Q: What does DFT-PBEsol give for the band of the rock of AsH2 bonded to Si (one mode per cell) at the reacting site after the step AsH3(g) → AsH2* + H* (at neighbouring atoms of two dimers in one row (bare Si and bare Ge)) on bare Si(001)-2×1 (cell area 2.4 nm²) (remark: not checked against measurements; the product may have lower forms)?
A: The IR intensity per cell with the field normal to the surface is 2.4 km/mol.

Q: What does rev-vdW-DF2 give for the band of the bend of OH bonded to Si (mixed with the Si-O stretch of OH bonded to Si; the lower in wavenumber of 2 such; 3 modes per cell) at the reacting site before the step O-H* + Si(nPr)Cl3 → O-Si(nPr)Cl2* + HCl on α-cristobalite SiO2(101) with 4.9 single silanols per nm² (1.6 nm² cell) (remark: not checked against measurements)?
A: The IR intensity per cell with the field normal to the surface is 190 km/mol.

Task: estimate the DFT-PBEsol result for the band of the symmetric N-H stretch of weakly hydrogen-bonded NH2 bonded to Si (one mode per cell) at the reacting site after the step N-H* + HfCp(NMe2)3 → N-Hf(C5H5)(NMe2)2* + HNMe2 on β-Si3N4(0001) with 6.0 NH2 and 6.0 NH per nm² (1.5 nm² cell) (remark: not checked against measurements; the product may have lower forms; rough, from few k-points).
Answer: infrared intensity per cell, sum of the two in-plane polarizations 140 km/mol